DFT results

PET-OMat-S (machine-learned potential) predicts that rock-salt PbSe [Fm-3m] has a bulk modulus of 42 GPa. Experimentally, PbSe (Fm-3m) has a bulk modulus of 50 GPa.
PET-OMAD-S (machine-learned potential) gives trigonal Cu2AuCl3 [P-3m1] a volume of 16.9 Å³ per atom.
SevenNet-l3i5 (machine-learned potential) gives trigonal Cu2ScAlO4 [P-3m1] an energy of formation of -2.16 eV per atom.
HSE06@PBE predicts that monoclinic PdZnP4 [Pc] has a calculated band gap of 1.06 eV.